Calculations on Ti3Rh3Ni2B (P-62m) with WC (remark: doubtful: it includes the strain energy of another functional's geometry) yield a formation energy from the elements of -0.72 eV atom⁻¹.

With SCAN, we obtain for CoSbTe (P2_13, cubic) (remark: doubtful: it includes the strain energy of another functional's geometry) a formation energy from the elements of -0.19 eV atom⁻¹.

With DFT-HSE06, we obtain for CaCd3 (Pm-3m, cubic) (remark: doubtful: it includes the strain energy of another functional's geometry) a formation energy from the elements of -0.20 eV atom⁻¹. As measured, CaCd3 (phase not stated) has a formation enthalpy of -126 kJ/mol, or -0.3265 eV/atom.

Calculations on KSnAs (P3m1, trigonal) with DFT-r2SCAN yield a formation energy from the elements of -0.49 eV atom⁻¹.

Calculations on ordered Mg0.8Zn0.2Se (I-4m2, tetragonal) with DFT-PBEsol yield a formation energy from the elements of -1.10 eV atom⁻¹.

Calculations on V2InN (R-3m, rhombohedral) with DFT-PBEsol yield a formation energy from the elements of -0.70 eV atom⁻¹.

With DFT (LDA), we obtain for Mg2NiSi (P6_3/mmc, hexagonal) a formation energy from the elements of -0.34 eV atom⁻¹.

With SOGGA, we obtain for In2Ga2AsSb3 (Pm, monoclinic) a formation energy from the elements of -0.05 eV atom⁻¹.

Calculations on Zr3InN (Pm-3m, cubic) with DFT-r2SCAN yield a formation energy from the elements of -0.98 eV atom⁻¹.

Calculations on LiAlSe2 (P-3m1) with PET-OMAD-S (machine-learned potential) yield a formation energy from the elements of -1.05 eV atom⁻¹.

Calculations on NiPtPb2 (P-3m1) with SevenNet-0 (machine-learned potential) yield a formation energy from the elements of -0.10 eV atom⁻¹.

With DFT (LDA), we obtain for Sc4Hf2AlInC2 (I4/mmm, tetragonal) (remark: doubtful: it includes the strain energy of another functional's geometry) a formation energy from the elements of -0.65 eV atom⁻¹.

With PBEsol+D4, we obtain for cesium dichlorobromide (P6_3/mmc, hexagonal) a formation energy from the elements of -1.24 eV atom⁻¹.

Calculations on hafnium diantimonide (I4/mcm, tetragonal) with LAK yield a formation energy from the elements of -0.29 eV atom⁻¹.

Calculations on ordered Zr0.5Ti0.5N (P-6, hexagonal) with optB86b-vdW yield a formation energy from the elements of -1.56 eV atom⁻¹.

With OFR2, we obtain for BaAuSn (P-6m2, hexagonal) a formation energy from the elements of -0.75 eV atom⁻¹.

With DFT-PBEsol, we obtain for TiNbCAs (P6_3mc, hexagonal) a formation energy from the elements of -0.90 eV atom⁻¹.

Calculations on Mg2Cd2HgTe5 (Imm2, orthorhombic) with OFR2 (remark: doubtful: it includes the strain energy of another functional's geometry) yield a formation energy from the elements of -0.59 eV atom⁻¹.

With DFT-PBEsol, we obtain for Mg4PtAu3Sb4 (P-43m) a formation energy from the elements of -0.54 eV atom⁻¹.

With MACE-MPA-0 (machine-learned potential), we obtain for Na2CsNbO4 (I-42m, tetragonal) a formation energy from the elements of -2.27 eV atom⁻¹.

With mBEEF, we obtain for Zr2TiTe6 (R-3, rhombohedral) (remark: doubtful: it includes the strain energy of another functional's geometry) a formation energy from the elements of -0.88 eV atom⁻¹.

Calculations on CaScP (P4/nmm, tetragonal) with PET-MAD-S 1.6 (machine-learned potential) yield a formation energy from the elements of -1.06 eV atom⁻¹.

With DFT-PBEsol, we obtain for Ba2HfZrAu4Ga4 (Imm2, orthorhombic) a formation energy from the elements of -0.65 eV atom⁻¹.

With DFT (LDA), we obtain for CsK2Cl3 (P-3m1) (remark: doubtful: it includes the strain energy of another functional's geometry) a formation energy from the elements of -2.11 eV atom⁻¹.